According to DFT-HSE06, an O vacancy with added F near the interface of amorphous HfO2 on amorphous SiO2 (0.8 Å into the amorphous SiO2 from interface 1) (remark: one site in one model; not checked against measurements) has an energy gain on capture of a free F atom (positive if bound) without change of the charge state +1 of 6.23 eV, a binding energy of F relative to a free F atom (positive if bound), Fermi level at midgap of amorphous HfO2 of 4.91 eV and an energy gain on capture of a free F atom (positive if bound), Fermi level at the a-HfO2 conduction band minimum of 2.13 eV.